| Crystal | Case | Functional | Remark | Segregation energy from an interstitial site in bulk TiSi2 (negative if bound) (most stable site) [eV] |
|---|---|---|---|---|
| interstitial F at the coincidence interface of C54 TiSi2(001) with Si-terminated 3C-SiC(111) | one solute atom per 0.59 nm², matched at 3:7 surface cells, rotated by 10.7°, SiC strained by 1.6% and 1%, with a the shortest axis and c the longest | RPBE | not checked against measurements; an idealized interface, with no sites tried inside the SiC | -2.10 |